First-principles data

Q: What does r²SCAN give for tetragonal CsOs16Si14Sb2 in P4/mmm, #123?
A: The cell volume per atom is 15.1 A^3/atom.

Q: What does r2SCAN+rVV10 give for trigonal Mg2Sb4SiBr8 in P3m1, #156?
A: The cell volume per atom is 32.3 A^3/atom.

Q: What does r2SCAN+rVV10 give for trigonal Sn2GeO6 in P321, #150?
A: The cell volume per atom is 10.9 A^3/atom.

Q: What does r2SCAN+rVV10 give for ZnReO3F3 in Pmn21?
A: The cell volume per atom is 14.4 A^3/atom.